DFT results

According to HISS+SOC, In3Al2NP4 (R3m) has a calculated energy gap of 0.62 eV. At the r²SCAN level, HfCrSi2C4 (P3m1) shows a calculated energy gap of 0.00 eV.